Calculated properties

Crystal & Space group & System & Method & Distance from P to its nearest atom (in the bulk, charge +1) [Å] & Löwdin charge of P (in the bulk, charge +1) [e] \\
\hline
SiC & #186 & phosphorus on the silicon sublattice at the Si core of a vacancy-type Frank partial, 4H, 1/4[0001] Burgers vector, ⟨11-20⟩ line, (0001) fault, lowest core configuration found, one defect per 12.3 Å of dislocation line & DFT (r2SCAN) & 1.82 & 1.30 \\